{"formula": "atomic O adsorbed on Cu(100), with half a layer of Cl in fourfold hollows (c(2×2))", "case": "surface coverage 0.99 /nm²", "xc": "vdW-DF2", "remark": "not checked against measurements", "adsorption energy (negative if bound) [eV]": -3.84, "adsorption energy (against half a free O2 molecule) [eV]": -1.14}
{"formula": "Sn(NMe2)4 adsorbed on bare rutile SnO2(110)", "case": "adsorbed without dissociation, 0.78/nm²", "xc": "rev-vdW-DF2//r2SCAN+rVV10", "remark": "not checked against measurements; depends on the slab's thickness", "adsorption energy (negative if bound) [eV]": -2.69}
{"formula": "InMe3 adsorbed on hydroxylated monoclinic ZrO2(-111), with 4.5 bridging OH per nm²", "case": "adsorbed without dissociation, 0.75/nm²", "xc": "RPBE-D3//r2SCAN+rVV10", "remark": "not checked against measurements; a bond of the surface opens", "adsorption energy (negative if bound) [eV]": -1.00}
{"formula": "SiI₃CH₂CHCH₂(ads) on CoSi(100) with Co/Si termination", "xc": "optB88-vdW//rev-vdW-DF2", "remark": "the same calculation in rev-vdW-DF2 missed its lab check", "adsorption energy (negative if bound) [eV]": -2.36, "formation energy (against CH4(g), SiH4(g), HI(g) and H2(g)) [eV]": -1.65}
{"formula": "CO on O-precovered Mo(110) (11.4 O/nm²)", "case": "simulation cell of 1.75 nm² in the surface plane", "xc": "optB88-vdW//rev-vdW-DF2", "remark": "the same calculation in rev-vdW-DF2 missed its lab check on clean surfaces; the layer rearranges into a higher form than its reference, and a lower one may exist; the layer has a lower arrangement that the search missed", "adsorption energy (negative if bound) [eV]": -1.13}
{"formula": "ZrCp(NMe2)3 adsorbed on β-Si3N4(0001) with 6.0 NH2 and 6.0 NH per nm²", "case": "adsorbed without dissociation, 0.67/nm²", "xc": "rev-vdW-DF2//r2SCAN+rVV10", "remark": "not checked against measurements", "adsorption energy (negative if bound) [eV]": -0.79}
{"formula": "Si(OEt)4 adsorbed on fluorinated monoclinic HfO2(-111), with 18.3 F per nm²", "case": "adsorbed without dissociation, 0.76/nm²", "xc": "rev-vdW-DF2//r2SCAN+rVV10", "remark": "not checked against measurements; the surface is metastable, as it has a lower form; a bond of the surface opens", "adsorption energy (negative if bound) [eV]": -1.93}
{"formula": "Al(C2H5)Br2 adsorbed on Al-terminated Al3Ta(110)", "xc": "rev-vdW-DF2", "remark": "this method missed its lab check", "adsorption energy (negative if bound) [eV]": -2.15, "formation energy (against Al(s), HBr(g), CH4(g) and H2(g)) [eV]": -2.89}
{"formula": "SiF3CH3 adsorbed on Ir(111)", "xc": "r2SCAN+rVV10//rev-vdW-DF2", "remark": "the same calculation in rev-vdW-DF2 missed its lab check", "adsorption energy (negative if bound) [eV]": -0.43, "formation energy (against CH4(g), SiH4(g), HF(g) and H2(g)) [eV]": -4.54}
{"formula": "NHNH adsorbed on Rh(211)", "xc": "r2SCAN+rVV10//rev-vdW-DF2", "remark": "the same calculation in rev-vdW-DF2 missed its lab check; the slab's lower magnetic state isn't used", "adsorption energy (negative if bound) [eV]": -3.02, "formation energy (against NH3(g) and H2(g)) [eV]": 0.56}
{"formula": "freestanding MoS₂ monolayer with adsorbed CF₂", "case": "adsorbed without dissociation, 0.72/nm²", "xc": "ωB97M-V//r2SCAN+rVV10", "remark": "not checked against measurements", "adsorption energy (negative if bound) [eV]": -0.16}
{"formula": "AlCl3 adsorbed on chlorinated α-Al2O3(0001), with 5.1 terminal Cl and 5.1 bridging OH per nm²", "case": "adsorbed without dissociation, 0.73/nm²", "xc": "ωB97M-V//r2SCAN+rVV10", "remark": "not checked against measurements; counts from the monomer, though the vapour can be largely dimers", "adsorption energy (negative if bound) [eV]": -0.77}
{"formula": "SiHCl₃ on the bare TiN(100) surface", "case": "adsorbed without dissociation, 0.86/nm²", "xc": "r2SCAN+rVV10", "remark": "this method missed its lab check; at best metastable, as a reacted form is lower in r2SCAN+rVV10", "adsorption energy (negative if bound) [eV]": -1.97}
{"formula": "EtOH adsorbed on Si(100)-(2×1), with one H on each dimer atom", "case": "adsorbed without dissociation, 0.85/nm²", "xc": "r2SCAN+rVV10", "remark": "not checked against measurements", "adsorption energy (negative if bound) [eV]": -0.33}
{"formula": "SiH₃N(CH₃)₂(ads) on CoSi₂(111) with Si termination and a precoverage of 16.1 Si/nm²", "case": "simulation cell of 1.12 nm² in the surface plane", "xc": "rev-vdW-DF2", "remark": "this method missed its lab check on clean surfaces", "adsorption energy (negative if bound) [eV]": -0.78, "change in adsorption energy from the clean surface (positive if weaker) [eV]": 0.23}
{"formula": "Cl adatom on Si-terminated tetragonal WSi₂(112)", "xc": "rev-vdW-DF2", "remark": "this method missed its lab check", "adsorption energy (negative if bound) [eV]": -3.82, "formation energy (against HCl(g) and H2(g)) [eV]": -1.54}
{"formula": "RuCp2 adsorbed on Si0.5Ge0.5(100)-(2×1), with one H on each dimer atom", "case": "coverage 0.82 per nm², intact", "xc": "rev-vdW-DF2//r2SCAN+rVV10", "remark": "not checked against measurements; one random arrangement of the alloy", "adsorption energy (negative if bound) [eV]": -0.50}
{"formula": "PH₃ adsorbed on a bare NiSi(010) slab, Pnma convention with the shortest lattice constant along b", "case": "adsorbed without dissociation, 0.89/nm²", "xc": "vdW-DF2", "remark": "not checked against measurements; the thin slab distorts; the surface is metastable, as it has a lower form; at best metastable, as a reacted form is lower in r2SCAN+rVV10", "adsorption energy (negative if bound) [eV]": -0.61}
{"formula": "Hf(NEtMe)4 adsorbed on bare AlN(10-10)", "case": "adsorbed without dissociation, 0.59/nm²", "xc": "rev-vdW-DF2//r2SCAN+rVV10", "remark": "not checked against measurements; partly dissociated, with a bond stretched by over 18%; at best metastable, as a reacted form is lower in r2SCAN+rVV10", "adsorption energy (negative if bound) [eV]": -4.85}
{"formula": "ZrCl₄ adsorbate on a hydroxylated In₂O₃(111) surface (bixbyite structure) with a bridging OH coverage of 3.4 per nm²", "case": "adsorbed without dissociation, 0.56/nm²", "xc": "HSE06-D3//r2SCAN+rVV10", "remark": "not checked against measurements; at best metastable, as a reacted form is lower in r2SCAN+rVV10; a bond of the surface opens", "adsorption energy (negative if bound) [eV]": -3.25}
{"formula": "C₂H₆(ads) on CoAl(110) with Al/Co termination", "xc": "optB88-vdW//rev-vdW-DF2", "remark": "the same calculation in rev-vdW-DF2 missed its lab check", "adsorption energy (negative if bound) [eV]": -0.27, "formation energy (against CH4(g) and H2(g)) [eV]": 0.44}
{"formula": "ZnEt2 adsorbed on bare Cu2O(111)", "case": "adsorbed without dissociation, 0.81/nm²", "xc": "r2SCAN+rVV10", "remark": "not checked against measurements; at best metastable, as a reacted form is lower in r2SCAN+rVV10", "adsorption energy (negative if bound) [eV]": -1.98}
{"formula": "Ru(Me-amd)2(CO)2 adsorbed on Ru(10-15) precovered with 5.9 CO per nm²", "case": "1.69 nm² cell, Me-amd: N,N'-dimethylacetamidinate", "xc": "rev-vdW-DF2", "remark": "this method missed its lab check on clean surfaces", "adsorption energy (negative if bound) [eV]": -5.19}
{"formula": "BuOH adsorbed on amorphous Si2N2O with 1.7 NH2, 3.4 OH and 3.4 NH per nm²", "case": "coverage 0.85 per nm², intact", "xc": "r2SCAN+rVV10", "remark": "not checked against measurements; one small patch, and a learned potential made the glass; the surface is metastable, as it has a lower form", "adsorption energy (negative if bound) [eV]": -1.13}
{"formula": "CH₃CH₂CH₃ on the Si-terminated (110) surface of Mo₅Si₃", "xc": "rev-vdW-DF2", "remark": "this method missed its lab check", "adsorption energy (negative if bound) [eV]": -0.33, "formation energy (against CH4(g) and H2(g)) [eV]": 1.00}
{"formula": "SiH4 adsorbed on GaN(0001), with NH2 on three in four of the top Ga atoms and NH3 on the rest", "case": "coverage 0.95 per nm², intact", "xc": "RPBE-D3//r2SCAN+rVV10", "remark": "not checked against measurements; the slab has an unscreened polarization field", "adsorption energy (negative if bound) [eV]": -0.21}
{"formula": "Hacac adsorbed on Al-terminated θ-CuAl2(001)", "case": "Hacac: acetylacetone (enol)", "xc": "RPBE//rev-vdW-DF2", "remark": "the same calculation in rev-vdW-DF2 missed its lab check", "adsorption energy (negative if bound) [eV]": -0.76, "formation energy (against CH4(g), H2O(g) and H2(g)) [eV]": 5.35}
{"formula": "SiCl₄* on bixbyite Y₂O₃(111) fluorinated with 3.1 bridging F per nm²", "case": "adsorbed without dissociation, 0.52/nm²", "xc": "RPA@PBEsol//r2SCAN+rVV10", "remark": "not checked against measurements; at best metastable, as a reacted form is lower in r2SCAN+rVV10", "adsorption energy (negative if bound) [eV]": -1.41}
{"formula": "C₂H₆(ads) on clean Pt(111)", "case": "adsorbed without dissociation, 0.94/nm²", "xc": "r2SCAN+rVV10", "remark": "this method missed its lab check", "adsorption energy (negative if bound) [eV]": -0.38}
{"formula": "WCl₅ on hydroxylated wurtzite ZnO (10-10) with 3.0 on-top OH, 3.0 bridging OH and 3.0 co-adsorbed H₂O molecules per nm²", "case": "adsorbed without dissociation, 0.75/nm²", "xc": "RPBE-D3//r2SCAN+rVV10", "remark": "not checked against measurements; a bond of the surface opens", "adsorption energy (negative if bound) [eV]": -2.65}
{"formula": "Mo(NMe2)4 adsorbed on α-cristobalite SiO2(101) with 4.9 single silanols per nm²", "case": "coverage 0.61 per nm², intact", "xc": "RPBE-D3//r2SCAN+rVV10", "remark": "the same calculation in r2SCAN+rVV10 missed its lab check", "adsorption energy (negative if bound) [eV]": -0.88}
{"formula": "C2H5OH adsorbed on bare Al(111)", "case": "adsorbed without dissociation, 0.91/nm²", "xc": "rev-vdW-DF2", "remark": "the same calculation in r2SCAN+rVV10 missed its lab check", "adsorption energy (negative if bound) [eV]": -0.58}